First-principles data

crystal; space group; case; theory; remark; result
monoclinic Cs3BAs2; C2/c; -; r²SCAN; -; E_f -0.5 eV atom⁻¹
HoNi4In6; I-42m; (110) surface; r²SCAN; -; fluorine adsorption energy calculated with the r²SCAN functional -1.844 eV
orthorhombic YZr3N4; Cmmm; -; r²SCAN, for its lowest face; -; "surface energy γ 1.46 J m-2; work function 1.83 eV"
(10-2)-oriented monoclinic FeRh6Al3 surface; P2_1/m; -; RPBE; on (10−2), C next to Rh, O to Al and Rh; DFT-RPBE energy of side-by-side CO2 dissociation products -0.49 eV